Compound & Space group & Case & Functional & Result \\
\hline
CaO2 & Immm & -2.25% biaxial strain in the (100) plane, other dimensions held & DSH & computed band-gap energy 6.37 eV \\
HfNb & P2$_1$/m, #11 & - & PET-OMat-S (machine-learned potential) & ΔE$_f$ 0.06 eV per atom \\
FrKF$_2$ & R$\bar{3}$m, #166 & - & PET-MAD-S 1.6 (machine-learned potential) & B$_0$ 27 GPa \\
Ti$_3$InN & Pmmm, #47 & - & DFT-HSE06 & near-Fermi-level density of states (DOS, window half-width ≈ 0.2 eV) 0.445 states/eV per atom \\